Calculated properties

Q: What does r²SCAN+rVV10 give for (H3O)NO3 (Pna2_1)?
A: The vibrational free energy (50 K) is 180 meV/atom, the vibrational free energy (100 K) is 178 meV/atom, the vibrational free energy (200 K) is 171 meV/atom, the vibrational free energy (298 K) is 159 meV/atom, the vibrational free energy (600 K) is 102 meV/atom and the vibrational free energy (1000 K) is -14 meV/atom.

Q: What does DFT-r2SCAN give for BaGa2O4 (P63)?
A: The vibrational free energy (50 K) is 61 meV/atom, the vibrational free energy (100 K) is 59 meV/atom, the vibrational free energy (200 K) is 46 meV/atom, the vibrational free energy (298 K) is 25 meV/atom, the vibrational free energy (600 K) is -75 meV/atom and the vibrational free energy (1000 K) is -263 meV/atom.

Q: What does DFT-r2SCAN give for SrGa2SnO6 (R-3)?
A: The vibrational free energy (50 K) is 65 meV/atom, the vibrational free energy (100 K) is 64 meV/atom, the vibrational free energy (200 K) is 55 meV/atom, the vibrational free energy (298 K) is 38 meV/atom, the vibrational free energy (600 K) is -48 meV/atom and the vibrational free energy (1000 K) is -218 meV/atom.

Task: estimate the DFT-r2SCAN result for NaYRuH6 (F-43m).
Answer: vibrational free energy (50 K) 146 meV/atom, vibrational free energy (100 K) 145 meV/atom, vibrational free energy (200 K) 139 meV/atom, vibrational free energy (298 K) 129 meV/atom, vibrational free energy (600 K) 73 meV/atom and vibrational free energy (1000 K) -43 meV/atom

Q: What does r²SCAN+rVV10 give for SrCa2As2 (P-3m1)?
A: The vibrational free energy (50 K) is 26 meV/atom, the vibrational free energy (100 K) is 22 meV/atom, the vibrational free energy (200 K) is 0.0 meV/atom, the vibrational free energy (298 K) is -33 meV/atom, the vibrational free energy (600 K) is -178 meV/atom and the vibrational free energy (1000 K) is -431 meV/atom.

Task: estimate the DFT-r2SCAN result for TlSbF4 (P2_1/c).
Answer: vibrational free energy (50 K) 34 meV/atom, vibrational free energy (100 K) 28 meV/atom, vibrational free energy (200 K) 4 meV/atom, vibrational free energy (298 K) -29 meV/atom, vibrational free energy (600 K) -174 meV/atom and vibrational free energy (1000 K) -425 meV/atom

Task: estimate the DFT-r2SCAN result for yavapaiite-type BaGe(PO4)2.
Answer: vibrational free energy (50 K) 92 meV/atom, vibrational free energy (100 K) 90 meV/atom, vibrational free energy (200 K) 82 meV/atom, vibrational free energy (298 K) 68 meV/atom, vibrational free energy (600 K) -6 meV/atom and vibrational free energy (1000 K) -155 meV/atom

Q: What does DFT-r2SCAN give for Pd5AgP (P4/mmm)?
A: The vibrational free energy (50 K) is 28 meV/atom, the vibrational free energy (100 K) is 24 meV/atom, the vibrational free energy (200 K) is 3 meV/atom, the vibrational free energy (298 K) is -29 meV/atom, the vibrational free energy (600 K) is -170 meV/atom and the vibrational free energy (1000 K) is -417 meV/atom.

Q: What does r²SCAN+rVV10 give for K2MgSn2S6 (C2/m)?
A: The vibrational free energy (50 K) is 36 meV/atom, the vibrational free energy (100 K) is 33 meV/atom, the vibrational free energy (200 K) is 16 meV/atom, the vibrational free energy (298 K) is -10 meV/atom, the vibrational free energy (600 K) is -135 meV/atom and the vibrational free energy (1000 K) is -358 meV/atom.

Q: What does DFT-r2SCAN give for CsPO2N2H4 (P4_32_12)?
A: The vibrational free energy (50 K) is 178 meV/atom, the vibrational free energy (100 K) is 176 meV/atom, the vibrational free energy (200 K) is 166 meV/atom, the vibrational free energy (298 K) is 152 meV/atom, the vibrational free energy (600 K) is 83 meV/atom and the vibrational free energy (1000 K) is -51 meV/atom.

Task: estimate the DFT-r2SCAN result for orthorhombic LaScO3 (Pnma).
Answer: vibrational free energy (50 K) 58 meV/atom, vibrational free energy (100 K) 56 meV/atom, vibrational free energy (200 K) 46 meV/atom, vibrational free energy (298 K) 28 meV/atom, vibrational free energy (600 K) -66 meV/atom and vibrational free energy (1000 K) -246 meV/atom

Q: What does r²SCAN+rVV10 give for Ba2ScAlSe5 (Cmc2_1)?
A: The vibrational free energy (50 K) is 27 meV/atom, the vibrational free energy (100 K) is 22 meV/atom, the vibrational free energy (200 K) is -1 meV/atom, the vibrational free energy (298 K) is -36 meV/atom, the vibrational free energy (600 K) is -183 meV/atom and the vibrational free energy (1000 K) is -439 meV/atom.

Task: estimate the r²SCAN+rVV10 result for BaSr2As4 (Fdd2).
Answer: vibrational free energy (50 K) 21 meV/atom, vibrational free energy (100 K) 15 meV/atom, vibrational free energy (200 K) -10 meV/atom, vibrational free energy (298 K) -48 meV/atom, vibrational free energy (600 K) -207 meV/atom and vibrational free energy (1000 K) -477 meV/atom

Q: What does r²SCAN+rVV10 give for V4S9Br4 (P4/nmm)?
A: The vibrational free energy (50 K) is 43 meV/atom, the vibrational free energy (100 K) is 40 meV/atom, the vibrational free energy (200 K) is 24 meV/atom, the vibrational free energy (298 K) is -1 meV/atom, the vibrational free energy (600 K) is -119 meV/atom and the vibrational free energy (1000 K) is -334 meV/atom.

Q: What does r²SCAN+U give for Ba2NiUO6 (Fm-3m)?
A: The vibrational free energy (50 K) is 50 meV/atom, the vibrational free energy (100 K) is 47 meV/atom, the vibrational free energy (200 K) is 33 meV/atom, the vibrational free energy (298 K) is 10 meV/atom, the vibrational free energy (600 K) is -99 meV/atom and the vibrational free energy (1000 K) is -301 meV/atom.

Task: estimate the r²SCAN+U+rVV10 result for WBrCl3 (P-1).
Answer: vibrational free energy (50 K) 30 meV/atom, vibrational free energy (100 K) 25 meV/atom, vibrational free energy (200 K) 3 meV/atom, vibrational free energy (298 K) -30 meV/atom, vibrational free energy (600 K) -172 meV/atom and vibrational free energy (1000 K) -421 meV/atom

Q: What does DFT-r2SCAN give for Zr2CS MAX phase?
A: The vibrational free energy (50 K) is 56 meV/atom, the vibrational free energy (100 K) is 55 meV/atom, the vibrational free energy (200 K) is 46 meV/atom, the vibrational free energy (298 K) is 28 meV/atom, the vibrational free energy (600 K) is -64 meV/atom and the vibrational free energy (1000 K) is -243 meV/atom.

Q: What does DFT-r2SCAN give for Nd2O2Te (I4/mmm)?
A: The vibrational free energy (50 K) is 43 meV/atom, the vibrational free energy (100 K) is 39 meV/atom, the vibrational free energy (200 K) is 21 meV/atom, the vibrational free energy (298 K) is -6 meV/atom, the vibrational free energy (600 K) is -129 meV/atom and the vibrational free energy (1000 K) is -349 meV/atom.

Task: estimate the DFT-r2SCAN result for MgCdZn2O4 (I-42m).
Answer: vibrational free energy (50 K) 60 meV/atom, vibrational free energy (100 K) 58 meV/atom, vibrational free energy (200 K) 47 meV/atom, vibrational free energy (298 K) 28 meV/atom, vibrational free energy (600 K) -67 meV/atom and vibrational free energy (1000 K) -249 meV/atom

Q: What does DFT-r2SCAN give for NiZr6Cl15 (Im-3m)?
A: The vibrational free energy (50 K) is 32 meV/atom, the vibrational free energy (100 K) is 28 meV/atom, the vibrational free energy (200 K) is 10 meV/atom, the vibrational free energy (298 K) is -19 meV/atom, the vibrational free energy (600 K) is -152 meV/atom and the vibrational free energy (1000 K) is -387 meV/atom.

Task: estimate the DFT-r2SCAN result for HfTi2Ni4Sb4 (I-42m).
Answer: vibrational free energy (50 K) 34 meV/atom, vibrational free energy (100 K) 31 meV/atom, vibrational free energy (200 K) 15 meV/atom, vibrational free energy (298 K) -12 meV/atom, vibrational free energy (600 K) -137 meV/atom and vibrational free energy (1000 K) -363 meV/atom

Q: What does DFT-r2SCAN give for SrTaO2N (Cc)?
A: The vibrational free energy (50 K) is 60 meV/atom, the vibrational free energy (100 K) is 58 meV/atom, the vibrational free energy (200 K) is 46 meV/atom, the vibrational free energy (298 K) is 26 meV/atom, the vibrational free energy (600 K) is -72 meV/atom and the vibrational free energy (1000 K) is -258 meV/atom.

Q: What does r²SCAN+rVV10 give for NbSe3 (P2_1/m)?
A: The vibrational free energy (50 K) is 31 meV/atom, the vibrational free energy (100 K) is 28 meV/atom, the vibrational free energy (200 K) is 9 meV/atom, the vibrational free energy (298 K) is -20 meV/atom, the vibrational free energy (600 K) is -152 meV/atom and the vibrational free energy (1000 K) is -387 meV/atom.

Q: What does r²SCAN+rVV10 give for Ca3Sb2 (P-3m1)?
A: The vibrational free energy (50 K) is 23 meV/atom, the vibrational free energy (100 K) is 18 meV/atom, the vibrational free energy (200 K) is -7 meV/atom, the vibrational free energy (298 K) is -43 meV/atom, the vibrational free energy (600 K) is -197 meV/atom and the vibrational free energy (1000 K) is -461 meV/atom.

Q: What does DFT-r2SCAN give for ZnGeP2 (P-4m2)?
A: The vibrational free energy (50 K) is 45 meV/atom, the vibrational free energy (100 K) is 43 meV/atom, the vibrational free energy (200 K) is 29 meV/atom, the vibrational free energy (298 K) is 7 meV/atom, the vibrational free energy (600 K) is -103 meV/atom and the vibrational free energy (1000 K) is -306 meV/atom.

Q: What does DFT-r2SCAN give for gamma-Bi2MoO6?
A: The vibrational free energy (50 K) is 60 meV/atom, the vibrational free energy (100 K) is 57 meV/atom, the vibrational free energy (200 K) is 44 meV/atom, the vibrational free energy (298 K) is 23 meV/atom, the vibrational free energy (600 K) is -79 meV/atom and the vibrational free energy (1000 K) is -270 meV/atom.

Q: What does r²SCAN+U give for Rb2CaMnF6 (Fm-3m)?
A: The vibrational free energy (50 K) is 35 meV/atom, the vibrational free energy (100 K) is 31 meV/atom, the vibrational free energy (200 K) is 12 meV/atom, the vibrational free energy (298 K) is -18 meV/atom, the vibrational free energy (600 K) is -150 meV/atom and the vibrational free energy (1000 K) is -384 meV/atom.

Task: estimate the r²SCAN+U result for spinel MnFe2O4.
Answer: vibrational free energy (50 K) 64 meV/atom, vibrational free energy (100 K) 63 meV/atom, vibrational free energy (200 K) 55 meV/atom, vibrational free energy (298 K) 40 meV/atom, vibrational free energy (600 K) -43 meV/atom and vibrational free energy (1000 K) -210 meV/atom

Task: estimate the r²SCAN+U result for mullite-type YMn2O5.
Answer: vibrational free energy (50 K) 73 meV/atom, vibrational free energy (100 K) 72 meV/atom, vibrational free energy (200 K) 66 meV/atom, vibrational free energy (298 K) 53 meV/atom, vibrational free energy (600 K) -22 meV/atom and vibrational free energy (1000 K) -176 meV/atom

Q: What does DFT-r2SCAN give for RbNF6 (R-3)?
A: The vibrational free energy (50 K) is 58 meV/atom, the vibrational free energy (100 K) is 54 meV/atom, the vibrational free energy (200 K) is 37 meV/atom, the vibrational free energy (298 K) is 14 meV/atom, the vibrational free energy (600 K) is -97 meV/atom and the vibrational free energy (1000 K) is -300 meV/atom.

Task: estimate the DFT-r2SCAN result for RhSb (Pnma).
Answer: vibrational free energy (50 K) 26 meV/atom, vibrational free energy (100 K) 22 meV/atom, vibrational free energy (200 K) 0.0 meV/atom, vibrational free energy (298 K) -32 meV/atom, vibrational free energy (600 K) -176 meV/atom and vibrational free energy (1000 K) -426 meV/atom

Q: What does DFT-r2SCAN give for Ca2Zn(BO3)2 (C2/m)?
A: The vibrational free energy (50 K) is 88 meV/atom, the vibrational free energy (100 K) is 86 meV/atom, the vibrational free energy (200 K) is 78 meV/atom, the vibrational free energy (298 K) is 63 meV/atom, the vibrational free energy (600 K) is -17 meV/atom and the vibrational free energy (1000 K) is -173 meV/atom.